Computed values

Task: estimate the Boltzmann equation in r2SCAN result for LiGaGe-type lithium zinc antimonide (temperature: 300).
Answer: r2SCAN BTE lattice thermal conductivity at 300 K, averaged over x, y and z 2.15 W/m-K, κ$_{lat}$ along the lowest-conductivity axis (T = 300 K, r²SCAN) 2.03 W/m-K, κ$_L$,max/κ$_L$,min (r2SCAN, 300 K) 1.2, mean phonon Γ/ω (r2SCAN, 300 K) 6.1 % and relative coherence contribution to the lattice thermal conductivity at 300 K (BTE, r2SCAN) 9 %

Task: estimate the Boltzmann equation in r2SCAN+rVV10 result for Cs$_2$PtI$_6$ (cesium hexaiodoplatinate) in Fm-3m (temperature: 300).
Answer: r2SCAN BTE lattice thermal conductivity at 300 K, averaged over x, y and z 0.35 W/m-K

Task: estimate the Boltzmann equation in r2SCAN result for antifluorite potassium monoxide (temperature: 300).
Answer: r2SCAN BTE lattice thermal conductivity at 300 K, averaged over x, y and z 3.88 W/m-K, worst-direction phonon thermal conductivity k$_{ph}$ at 300 K (Boltzmann transport, r2SCAN) 3.88 W/m-K and r2SCAN Boltzmann-transport lattice thermal conductivity anisotropy (highest/lowest direction) at 300 K 1.00

Task: estimate the Boltzmann equation in r2SCAN result for NaSb(BO$_3$)$_2$ in R-3 (temperature: 300).
Answer: r2SCAN BTE lattice thermal conductivity at 300 K, averaged over x, y and z 11.99 W/m-K

Q: What does Boltzmann equation in r2SCAN give for SrB$_2$S$_4$ in I422 (temperature: 300)?
A: The r2SCAN BTE lattice thermal conductivity at 300 K, averaged over x, y and z is 9.76 W/m-K.

Q: What does Boltzmann equation in r2SCAN give for scheelite lithium yttrium fluoride?
A: The r2SCAN BTE lattice thermal conductivity at 300 K, averaged over x, y and z is 5.72 W/m-K.
As measured, it has a thermal conductivity of 6 W/(m K) (scheelite, 300 K).

Task: estimate the Boltzmann equation in r2SCAN result for RbYO2 in R-3m (temperature: 300).
Answer: r2SCAN BTE lattice thermal conductivity at 300 K, averaged over x, y and z 7.73 W/m-K, κ$_{lat}$ along the lowest-conductivity axis (T = 300 K, r²SCAN) 4.77 W/m-K, κ$_L$,max/κ$_L$,min (r2SCAN, 300 K) 1.9, mean phonon Γ/ω (r2SCAN, 300 K) 1.7 % and relative coherence contribution to the lattice thermal conductivity at 300 K (BTE, r2SCAN) 2 %

Q: What does Boltzmann equation in r2SCAN+D4 give for HfS$_2$ (hafnium disulphide) in R-3m (temperature: 300)?
A: The r2SCAN BTE lattice thermal conductivity at 300 K, averaged over x, y and z is 12.43 W/m-K.

Q: What does Boltzmann equation in r2SCAN give for Na2Ge3P3 in C2/m?
A: The r2SCAN BTE lattice thermal conductivity at 300 K, averaged over x, y and z is 1.62 W/m-K.

Task: estimate the Boltzmann equation in r2SCAN result for CaSc$_2$S$_4$ in Pnma (temperature: 300).
Answer: r2SCAN BTE lattice thermal conductivity at 300 K, averaged over x, y and z 3.32 W/m-K, κ$_{lat}$ along the lowest-conductivity axis (T = 300 K, r²SCAN) 2.04 W/m-K, κ$_L$,max/κ$_L$,min (r2SCAN, 300 K) 2.6, mean phonon Γ/ω (r2SCAN, 300 K) 1.6 % and relative coherence contribution to the lattice thermal conductivity at 300 K (BTE, r2SCAN) 12 %

Q: What does Boltzmann equation in r2SCAN give for PbTeO3 in P41 (temperature: 300)?
A: The r2SCAN BTE lattice thermal conductivity at 300 K, averaged over x, y and z is 0.69 W/m-K.

Task: estimate the Boltzmann equation in r2SCAN result for K2TaNbO6 in R3m (temperature: 300, grain: 20).
Answer: r2SCAN BTE lattice thermal conductivity at 300 K, averaged over x, y and z 8.37 W/m-K, worst-direction phonon thermal conductivity k$_{ph}$ at 300 K (Boltzmann transport, r2SCAN) 8.18 W/m-K, r2SCAN Boltzmann-transport lattice thermal conductivity anisotropy (highest/lowest direction) at 300 K 1.03, average relative linewidth ⟨Γ/ω⟩ at 300 K from the r2SCAN phonon Boltzmann equation 1.7 %, relative coherence contribution to the lattice thermal conductivity at 300 K (BTE, r2SCAN) 6 % and κ$_L$ (r2SCAN, T = 300 K, grain size 20 nm) 4.9 W/m-K

Q: What does Boltzmann equation in r2SCAN+rVV10 give for La3CuSiSe7 in P63?
A: The r2SCAN BTE lattice thermal conductivity at 300 K, averaged over x, y and z is 1.88 W/m-K, the worst-direction phonon thermal conductivity k$_{ph}$ at 300 K (Boltzmann transport, r2SCAN) is 1.72 W/m-K, the off-diagonal share of the phonon thermal conductivity at 300 K (r2SCAN including dispersion interactions) is 8 %, the mean phonon Γ/ω (r2SCAN+vdW, 300 K) is 1.5 % and the r2SCAN Boltzmann-transport lattice thermal conductivity anisotropy (highest/lowest direction) at 300 K is 1.27.

Task: estimate the Boltzmann equation in r2SCAN result for NaAuO$_2$ (sodium aurate) in C2/m (temperature: 300).
Answer: r2SCAN BTE lattice thermal conductivity at 300 K, averaged over x, y and z 17.85 W/m-K

Task: estimate the Boltzmann equation in r2SCAN result for LaCoN$_3$ in C2/m (temperature: 300, grain: 50).
Answer: r2SCAN BTE lattice thermal conductivity at 300 K, averaged over x, y and z 3.06 W/m-K and κ$_L$ (r2SCAN, T = 300 K, grain size 50 nm) 1.9 W/m-K

Q: What does Boltzmann equation in r2SCAN give for NaReN$_2$ in P-6m2 (temperature: 300)?
A: The r2SCAN BTE lattice thermal conductivity at 300 K, averaged over x, y and z is 71.03 W/m-K and the relative coherence contribution to the lattice thermal conductivity at 300 K (BTE, r2SCAN) is 0.0 %.